Simulation summary

formula	space group	theory	remark	B/G ratio	longitudinal speed of sound [km s⁻¹]	vt [km s⁻¹]	Debye-averaged speed of sound [km s⁻¹]	ΘD [K]	theoretical minimum κL [W/m·K]
rhombohedral CrMo3Zr2	No. 166	r²SCAN	metallic, and in good metals electrons carry most of the heat	2.94	5.55	2.68	3.02	345	0.89
tetragonal AlRh6Cr	No. 123	r²SCAN	metallic, and in good metals electrons carry most of the heat	1.93	6.14	3.40	3.79	473	1.3
tetragonal InSr2Ge2	No. 127	r²SCAN	metallic, and in good metals electrons carry most of the heat	1.35	4.01	2.45	2.71	267	0.55
cubic Pd3BaS4	No. 223	r²SCAN	metallic, and in good metals electrons carry most of the heat	2.08	5.00	2.71	3.02	330	0.78
TaNbV2O6	R3	r2SCAN+U	-	2.57	6.28	3.18	3.57	473	1.4
tetragonal BiBa4As2	No. 122	r2SCAN+rVV10	metallic, and in good metals electrons carry most of the heat	2.36	2.92	1.52	1.70	151	0.30
tetragonal AuWTi2	No. 123	r²SCAN	metallic, and in good metals electrons carry most of the heat	3.25	4.54	2.12	2.39	280	0.76
tetragonal TaPtZnO6	No. 102	r²SCAN	-	2.87	5.80	2.83	3.18	423	1.3
Nd2Te5	Cmcm	r2SCAN+rVV10	metallic, and in good metals electrons carry most of the heat	1.87	3.43	1.91	2.13	202	0.41
triclinic Ce2Ge3O9	No. 2	r2SCAN+U	-	2.24	6.20	3.28	3.67	472	1.3
tetragonal Ru4GdB4	No. 142	r²SCAN	metallic, and in good metals electrons carry most of the heat	2.21	6.53	3.47	3.88	510	1.5
cubic Ru6Ta2B	No. 225	r²SCAN	metallic, and in good metals electrons carry most of the heat	2.03	6.15	3.35	3.74	466	1.3
orthorhombic Cu5Ni5La2	No. 47	r²SCAN	metallic, and in good metals electrons carry most of the heat	2.36	4.89	2.55	2.85	347	0.93
monoclinic AlAg2La8	No. 12	r²SCAN	metallic, and in good metals electrons carry most of the heat	2.31	3.06	1.60	1.79	168	0.34
triclinic C10H6N2O2	No. 2	r2SCAN+rVV10	-	2.30	3.82	2.00	2.24	306	0.92
orthorhombic AlZn2PdLa	No. 44	r²SCAN	metallic, and in good metals electrons carry most of the heat	4.32	4.05	1.70	1.93	212	0.57